First-principles data

grain boundary diffusion of O along the Σ5 (310)[001] symmetric tilt grain boundary in fcc Rh was studied in DFT (PBEsol) (remark: the same calculation in r2SCAN missed its lab check), where its segregation energy referenced to the solute's lowest-energy site in bulk Rh (negative values favor segregation) equals -1.53 eV.